DFT results

Within r2SCAN+rVV10//rev-vdW-DF2, SiH2Cl2 on NiSi(111) (Ni/Si termination) precovered by N,N′-diisopropylacetamidinate at 1.3 per nm² (1.54 nm² cell, iPr-amd: N,N'-diisopropylacetamidinate) (remark: the same calculation in rev-vdW-DF2 missed its lab check on clean surfaces; the clean surface's cell may differ in width) is found to have a change in E_ads with respect to the pristine surface (positive = less strongly bound) of -0.13 eV.